Formula & System & Theory & Remark & Mean bond length of Pb [Å] & Shortest bond of Pb [Å] & Effective coordination number of Pb & Largest displacement of Pb from its ideal site [Å] & Mean bond length of Ba [Å] & Shortest bond of Ba [Å] \\
\hline
perovskite BaTiO$_{3}$ with 6 Ba replaced by Pb in a supercell of 8 formula units & single SQS, zero stress, space group P4mm & r2SCAN+rVV10 & not checked against measurements & 2.651 & 2.514 & 8.4 & 0.47 & 2.814 & 2.756 \\